First-principles data

Zr3O [R32]; DFT-r2SCAN; mean Bader effective charge QB of Zr: 0.50 e; mean Bader effective charge QB of O: -1.50 e
Sr2LaMg9 [R-3m]; DFT-r2SCAN; ΔHf: -0.08 eV/atom
α-NaCuPO4; r2SCAN shifted to the HSE06 gap; threshold energy for direct absorption of 1 per micrometer: 4.05 eV; theoretical absorption onset energy minus bandgap: 0.00 eV; threshold energy for direct absorption of 10 per micrometer: 4.13 eV; direct absorption coefficient at 589 nm: 0.00 per μm; η_max of an ideal 0.5 μm thick solar cell (direct transitions only): 0.0 %
Sr2Rh4ZnAs3 [P-4m2]; DFT-r2SCAN; DOS at EF: 0.53 per eV per atom
Rb4TlNp3Se8 [R-3m]; r2SCAN+rVV10; DOS at EF: 0.30 per eV per atom
Rb2SrCdP2 [Pmc21]; r2SCAN+rVV10; ΔHf: -0.70 eV/atom
BaRhGe2 [Cmcm]; DFT-r2SCAN; mean Bader effective charge QB of Ba: 1.24 e; mean Bader effective charge QB of Rh: -0.75 e; mean Bader effective charge QB of Ge: -0.25 e
Rh2InGe [Pmmn]; DFT-r2SCAN; minimum rhodium–germanium bond distance d_min: 2.41 Å; minimum rhodium–indium bond distance d_min: 2.78 Å